DFT results

We ran LDA on Li2H8AsPC2O6 (P21) (remark: doubtful: it includes the strain energy of another functional's geometry) and found that its energy of mixing from LiH4PCO3 and LiH4AsCO3 in the P21/c structure is 0.812 meV/atom.
We ran r2SCAN+rVV10 on triclinic Li4H16AsP3C4O12 (#1) and found that its energy of mixing from LiH4PCO3 and LiH4AsCO3 in the P21/c structure is 0.465 meV/atom.